{"compound": "rutile (titanium dioxide)", "system": "Tc incorporated on the Ti sublattice, charge +2, spin 1/2, about C2 symmetry, nucleus: Tc with 6 O at 1.74 to 2.12 Å, part of the defect and with the most spin", "method": "DD-PBE0 on HSE06 geometries", "remark": "transition-metal guests' couplings missed their lab check; the orbital term is left out, and may be large", "⁹⁹Tc dipolar hyperfine constant b (A∥ = a + 2b) [MHz]": -136}